Crystal & Space group & Functional & Compression modulus [GPa] \\
\hline
CaMg3Sc2Ag6 & I4mm & PET-OMAD-S (machine-learned potential) & 63 \\
ordered Ba$_{0.5}$Sr$_{0.5}$Au & No. 123 & PET-OMat-S (machine-learned potential) & 33 \\
TaCu$_3$Al$_2$ & No. 123 & DFT-PBEsol & 158 \\
chalcopyrite BeSnAs$_2$ & - & DFT (r2SCAN) & 68 \\
BaAg$_2$Se$_2$ & No. 139 & DFT (r2SCAN) & 53 \\
NaSrZnBi & F-43m & SevenNet-0 (machine-learned potential) & 25 \\
As$_2$SSe$_2$ & No. 166 & rVV10 & 43 \\
RuIr$_2$ & No. 164 & PET-OMAD-S (machine-learned potential) & 361 \\
Sr$_2$NiAl & No. 160 & DFT-PBEsol & 24 \\
Ca2TlInBr5Cl & P1 & DFT-PBEsol & 21 \\
CuNb$_3$O$_8$ & No. 15 & DFT-PBEsol & 143 \\
Ti$_2$VGe$_6$ & No. 21 & PET-MAD-S 1.6 (machine-learned potential) & 117 \\